Calculated properties

single Pb atom on free-standing graphene with a six-atom hole (one ring) by HSE06+rVV10 on r2SCAN+rVV10 geometries (remark: not checked against measurements; assumes that the spin changes freely; leaving the opening costs more; this method shows no barrier at that structure) -> through-sheet diffusion barrier from where the atom lands -0.01 eV
Ru adatom on free-standing single-layer 1H-MoS$_{2}$ with a 21.8° tilt boundary of 5- and 7-fold rings containing Mo-Mo bonds by HSE06+rVV10 on r2SCAN+rVV10 geometries (remark: not checked against measurements; assumes that the spin changes freely; leaving the opening costs more) -> through-sheet diffusion barrier from where the atom lands 1.17 eV
Ir on pristine free-standing 1L h-BN (single atom) by HSE06+rVV10 on r2SCAN+rVV10 geometries (remark: not checked against measurements; assumes that the spin changes freely) -> through-sheet diffusion barrier from where the atom lands 6.25 eV
one Sb adatom on free-standing monolayer h-BN with a four-atom hole (one N and its three neighbours) whose 6 rim atoms are replaced by O by rev-vdW-DF2 on r2SCAN+rVV10 geometries (remark: not checked against measurements; assumes that the spin changes freely) -> through-sheet diffusion barrier from where the atom lands 2.18 eV
isolated Na atom on free-standing monolayer octahedral (1T) PtSe$_{2}$ with one Pt site vacant by RPBE on r2SCAN+rVV10 geometries (remark: not checked against measurements) -> out-of-plane diffusion barrier across the sheet from the top side, from the landing site 0.66 eV, penetration barrier from below, relative to the landing site 0.65 eV
one aluminum atom on free-standing monolayer 1H-WS$_{2}$ with a vacancy of one tungsten and three of its sulfur neighbours (cut from the upper face) by RPBE on r2SCAN+rVV10 geometries (remark: not checked against measurements; leaving the opening costs more) -> out-of-plane diffusion barrier across the sheet from the top side, from the landing site 1.50 eV, penetration barrier from below, relative to the landing site 0.01 eV
isolated magnesium atom on a free-standing hexagonal BN monolayer with a single nitrogen vacancy by HSE06+rVV10 on r2SCAN+rVV10 geometries (remark: not checked against measurements) -> out-of-plane diffusion barrier across the sheet from the top side, from the landing site 3.35 eV, penetration barrier from below, relative to the landing site 3.35 eV
Sb single atom on free-standing 1L 1H-MoS$_{2}$ with three S column vacancies about one ring by RPBE on r2SCAN+rVV10 geometries (remark: not checked against measurements; leaving the opening costs more) -> through-sheet diffusion barrier from where the atom lands 2.23 eV